DFT results

Calculations on the (10-12) surface of NiIrF6 (P-31c) (ending in 2 F over 2 F, from the bulk band edges) with HSE yield an ionization energy of 9.36 eV.
Calculations on a (110)-oriented Ba2Ge2O7Zn surface (P-421m) (outermost layer Ba, subsurface 2 O, from the bulk band edges) with HSE yield an ionization energy of 5.86 eV.
Calculations on a (010)-oriented Cl4MgNa2 surface (Pbam) (outermost layer Cl, subsurface Mg, from the bulk band edges) with r²SCAN yield an ionization energy of 7.85 eV.
Calculations on the (10-10) surface of Na6CoSe4 (P63mc) (ending in Na over 2 Na, from the bulk band edges) with r²SCAN yield an ionization energy of 3.48 eV.
Calculations on a (100)-oriented Au3Sb4Y3 surface (I-43d) (outermost layer YAu, subsurface 2 Sb, from the bulk band edges) with HSE yield an ionization energy of 5.07 eV.
Calculations on the (11-1) surface of Cu2MgSiTe3S (Cm) (ending in half a plane of Mg over S, from the bulk band edges) with r2SCAN+rVV10 yield an ionization energy of 5.49 eV.
With r2SCAN+U, we obtain for a (0001)-oriented F6NiPt surface (R-3) (outermost layer half a plane of Ni, subsurface 3 F, from the bulk band edges) an ionization energy of 10.02 eV.
Calculations on the (010) surface of LiBa3Ru2O9 (Cmcm) (ending in Ba over half a plane of Li2O2 and 4 O, from the bulk band edges) with r²SCAN yield an ionization energy of 3.89 eV.